Formula; Space group; experimental value; Theory; Energy of formation [eV per atom]
Th3Si2; P4/mbm; formation enthalpy = -279.6 kJ/mol (298 K); vdW-DF2; -0.50
alpha-MgH2; -; formation enthalpy = -75.3 kJ/mol, or -0.26 eV/atom (298.15 K); MS2; -0.31